Computed values

Zr$_{2}$Al$_{2}$O$_{7}$ with an amorphous structure, reaction Zr-O + HCl → Zr-Cl + H-O of one molecule with one Zr-O bond, minimum from a search over such bonds by r2SCAN+rVV10 (remark: this method missed its lab check on reaction energies; a learned potential made the glass; the search is unsure in glasses with a metal; the attacked bond doesn't fully break) -> reaction energy (from the free gas and the empty glass, negative if favourable) -0.32 eV
cubic Y$_{2}$O$_{3}$, nitrogen-hafnium pair (N$_{\mathrm{O}}$–Hf$_{\mathrm{Y}}$), ground-state configuration in each charge state by DFT-HSE06 (remark: not checked against measurements) -> relaxation volume (charge 0) -5.6 Å³, slope of the formation energy with tensile biaxial strain in the (001) plane (charge 0, minimum over orientations) 42 meV/%, slope of the formation energy with tensile biaxial strain in the (001) plane (charge 0, maximum over orientations) 59 meV/%, slope of the formation energy with tensile strain under uniaxial stress along [110] (charge 0, minimum over orientations) -5 meV/%, slope of the formation energy with tensile strain under uniaxial stress along [110] (charge 0, maximum over orientations) 39 meV/%